Q: What does DFT-PBEsol give for an SnS-type monolayer of SnS (at -1% biaxial strain, relaxed from a polar start) (remark: not checked against measurements)?
A: The σ_2D along the armchair direction (tensile > 0) is -0.45 N/m and the 2D stress σ along the zigzag direction (σ > 0 for tension) is -0.61 N/m.